Simulation summary

At the LAK level, Pb₃SrSb₂O [Imm2, no. 44] (remark: doubtful: it includes the strain energy of another functional's geometry) shows an energy of mixing from Sr4Sb2O and Pb4Sb2O in the I4mm structure of -53.19 meV/atom.